DFT results

## interstitially incorporated Ni in amorphous Al3O3N, charge +2, Fermi level at mid-gap, mean over cells' lowest sites
PBEsol on r2SCAN geometries results
remark: not checked against measurements; a learned potential made the glass; the glass settled further in some cells
solution energy relative to bulk Ni: 2.56 eV
solution energy relative to an isolated Ni atom: -2.90 eV

## interstitially incorporated Ni in amorphous La2Hf2O7, charge +2, Fermi level at mid-gap, mean over cells' lowest sites
DD-PBE0 on r2SCAN geometries results
remark: not checked against measurements; a learned potential made the glass
solution energy relative to an isolated Ni atom: -3.18 eV

## TaB2 (tantalum boride) in P6/mmm, No. 191, bound Cl–vacancy pair, with the vacancy on the B site,, Cl next to 1 B, including the vacancy's formation, Cl taken from Cl2 gas, removed B referred to the pure element
r2SCAN+rVV10 on rescaled r2SCAN geometries results
remark: not checked against measurements; the real crystal is probably full of vacancies, unlike this ideal one
solution energy E_sol excluding zero-point energy: 8.01 eV
solution energy with zero-point vibrational energy (ZPVE) evaluated at the r2SCAN level: 8.05 eV

## interstitially incorporated Be in amorphous Pd80Si20, relaxed from the largest voids, mean over sites
PBEsol on r2SCAN geometries results
remark: not checked against measurements; a learned potential made the glass
solution energy relative to bulk Be: -0.82 eV
solution energy at the easiest hop's saddle against bulk Be: -0.11 eV

## Ta5N6 (tantalum nitride) in P63/mcm, No. 193, Mn incorporated on the Ta sublattice, the lowest of the inequivalent sites
r²SCAN results
remark: not checked against measurements; the ideal crystal is unstable in this method; a structure wasn't relaxed in its final electronic state; the lone guest isn't fully relaxed
defect formation energy of dissolved Mn, chemical potentials fixed by bulk Mn and bulk Ta: 0.18 eV

## TaSi2 (tantalum silicide) in P6222, No. 180, Cd incorporated on the Ta sublattice, rich limits set by the pure elements or spontaneous vacancies, ignoring other compounds
RPBE on r2SCAN geometries results
remark: not checked against measurements
Cd impurity formation energy in the Ta-rich limit, referenced to bulk Cd: 4.42 eV
Cd impurity formation energy in the Si-rich limit, referenced to bulk Cd: 3.08 eV

## interstitially incorporated Y in amorphous Ti42Si8N50, relaxed from the largest voids, mean over sites
RPBE on r2SCAN geometries results
remark: not checked against measurements; a learned potential made the glass; the glass settled further at some sites
solution energy relative to bulk Y: -1.23 eV

## vitreous GeSe2, one H2 molecule, at one cell's lowest site, centred 3.24 Å from the nearest atom of the undisturbed glass, closest contact H to Se 3.01 Å
PBE0-D3(BJ) on r2SCAN+rVV10 geometries results
remark: not checked against measurements; a learned potential made the glass
energy of solution from the gas phase (negative if energetically favourable): -0.16 eV

## TaN (tantalum nitride) in P-62m, No. 189, Ga incorporated on the Ta sublattice, the lowest of the inequivalent sites
optB86b-vdW on r2SCAN geometries results
remark: not checked against measurements; may not be converged with the cell's size
defect formation energy of dissolved Ga, chemical potentials fixed by bulk Ga and bulk Ta: 3.14 eV

## MoN (molybdenum nitride) in Pnma, No. 62, bound F–vacancy pair, with the vacancy on the N site,, F next to 6 Mo and 2 N, including the vacancy's formation, F taken from F2 gas, removed N referred to the pure element
PBEsol on rescaled r2SCAN geometries results
remark: not checked against measurements; the defect's cell may have distorted, which slightly raises its energy
solution energy E_sol excluding zero-point energy: 0.83 eV
solution energy with zero-point vibrational energy (ZPVE) evaluated at the r2SCAN level: 0.86 eV

## interstitially incorporated Al in amorphous GeSe, charge +1, Fermi level at mid-gap, mean over cells' lowest sites
HSE06 on r2SCAN geometries results
remark: not checked against measurements; a learned potential made the glass
solution energy relative to an isolated Al atom: -4.45 eV

## VSi2 (vanadium silicide) in P6222, No. 180, Br interstitial, most stable site, Br takes a site of Si and pushes that atom out, Br next to 5 V and 9 Si, host Si displaced off the lattice sites, Br taken from Br2 gas
r²SCAN results
remark: not checked against measurements; the lowest interstitial has a host atom off its site, which may take a high barrier to reach; in the undisturbed crystal it would dissolve less, bind to vacancies much more strongly and perhaps move faster
solution energy E_sol excluding zero-point energy: 8.02 eV
ZPE-corrected solution energy: 8.04 eV

## an extra Bi atom in amorphous Ta4N, relaxed from the largest voids, mean over sites
RPBE on r2SCAN geometries results
remark: not checked against measurements; a learned potential made the glass
solution energy relative to bulk Bi: 1.29 eV

## interstitially incorporated Rh in amorphous MgAl2O4, charge +1, Fermi level at mid-gap, mean over cells' lowest sites
HSE06 on r2SCAN geometries results
remark: not checked against measurements; a learned potential made the glass
solution energy relative to an isolated Rh atom: -2.11 eV

## additional Co atom in BPSG containing three B and two P atoms for every 14 Si atoms, charge +1, Fermi level at mid-gap, mean over cells' lowest sites
PBEsol on r2SCAN geometries results
remark: not checked against measurements; the glass is a bond-switching model
solution energy relative to bulk Co: 2.77 eV
solution energy relative to an isolated Co atom: -3.05 eV

## Nb4N3 in I4/mmm, Fe on Nb's site, the lowest of the inequivalent sites
optB86b-vdW on r2SCAN geometries results
remark: not checked against measurements
defect formation energy of dissolved Fe, chemical potentials fixed by bulk Fe and bulk Nb: 2.23 eV

## Ta2C (tantalum carbide) in P-3m1, No. 164, Zr incorporated on the Ta sublattice
r²SCAN results
remark: not checked against measurements
defect formation energy of dissolved Zr, chemical potentials fixed by bulk Zr and bulk Ta: 0.16 eV

## Ti2N (titanium nitride) in P42/mnm, No. 136, Sb incorporated on the Ti sublattice
r²SCAN results
remark: not checked against measurements; may not be converged with the cell's size
defect formation energy of dissolved Sb, chemical potentials fixed by bulk Sb and bulk Ti: 4.56 eV

## an extra W atom in amorphous Ta3N5, charge +3, Fermi level at mid-gap, mean over cells' lowest sites
PBEsol on r2SCAN geometries results
remark: not checked against measurements; a learned potential made the glass; charge or spin leaves the guest in some cells; the glass settled further in some cells; an electronic state is unsure
solution energy relative to bulk W: -3.07 eV
solution energy relative to an isolated W atom: -12.21 eV

## TiSi2 (titanium silicide) in Fddd, No. 70, Ca incorporated on the Si sublattice
optB86b-vdW on r2SCAN geometries results
remark: not checked against measurements
defect formation energy of dissolved Ca, chemical potentials fixed by bulk Ca and bulk Si: 2.75 eV

## interstitially incorporated Ta in amorphous W39Si23N38, relaxed from the largest voids, mean over sites
PBEsol on r2SCAN geometries results
remark: not checked against measurements; a learned potential made the glass; the glass settled further at some sites
solution energy relative to bulk Ta: -0.93 eV

## RuSi (ruthenium silicide) in Pm-3m, No. 221, Sn interstitial
r²SCAN results
remark: not checked against measurements; it pushes an atom of Si off its site
solution energy of Sn relative to bulk Sn: 8.49 eV

## interstitially incorporated W in amorphous Si3N4, charge 0, mean over cells' lowest sites
r2SCAN+rVV10 on r2SCAN geometries results
remark: not checked against measurements; a learned potential made the glass; the guest binds to a flaw of the glass in some cells; the glass settled further in some cells
solution energy relative to bulk W: 3.17 eV
solution energy relative to an isolated W atom: -5.18 eV

## AuAl2 intermetallic in Fm-3m, No. 225, Nb incorporated on the Al sublattice, rich limits set by the pure elements or spontaneous vacancies, ignoring other compounds
optB86b-vdW on r2SCAN geometries results
remark: not checked against measurements
Nb impurity formation energy in the Au-rich limit, referenced to bulk Nb: 1.17 eV
Nb impurity formation energy in the Al-rich limit, referenced to bulk Nb: 1.83 eV

## interstitially incorporated Ta in amorphous SiO2, charge +2, Fermi level at mid-gap, mean over cells' lowest sites
DD-PBE0 on r2SCAN geometries results
remark: not checked against measurements; a learned potential made the glass
solution energy relative to an isolated Ta atom: -3.85 eV

## W2C in P-31m, Cd on W's site
PBEsol on r2SCAN geometries results
remark: not checked against measurements
defect formation energy of dissolved Cd, chemical potentials fixed by bulk Cd and bulk W: 2.70 eV

## Ni2Al3 in P-3m1, Li on Al's site, the lowest of the inequivalent sites, rich limits set by the pure elements or spontaneous vacancies, ignoring other compounds
PBEsol on r2SCAN geometries results
remark: not checked against measurements
Li impurity formation energy in the Ni-rich limit, referenced to bulk Li: 0.35 eV
Li impurity formation energy in the Al-rich limit, referenced to bulk Li: 1.39 eV

## Al in Fm-3m, No. 225, substitutional Ir impurity
optB86b-vdW on r2SCAN geometries results
remark: not checked against measurements
solution energy of Ir relative to bulk Ir: -1.78 eV

## OsAl in Pm-3m, P trapped at a vacancy of Al, P next to 8 Os and 6 Al, including the vacancy's formation, P taken from P2 gas, removed Al referred to the pure element
r²SCAN results
remark: not checked against measurements
solution energy E_sol excluding zero-point energy: -0.59 eV
ZPE-corrected solution energy: -0.56 eV

## interstitially incorporated Hf in amorphous Ni55W45, relaxed from the largest voids, mean over sites
RPBE on r2SCAN geometries results
remark: not checked against measurements; a learned potential made the glass
solution energy relative to bulk Hf: -0.34 eV
solution energy at the easiest hop's saddle against bulk Hf: 2.26 eV

## NbN in P-6m2, C trapped at a vacancy of Nb, C next to 1 N, host N displaced off the lattice sites, including the vacancy's formation, C taken from diamond, removed Nb referred to the pure element
PBEsol on rescaled r2SCAN geometries results
remark: not checked against measurements
solution energy E_sol excluding zero-point energy: 6.63 eV

## interstitially incorporated La in amorphous Hf41Si11N48, relaxed from the largest voids, mean over sites
r²SCAN results
remark: not checked against measurements; a learned potential made the glass
solution energy relative to bulk La: -0.26 eV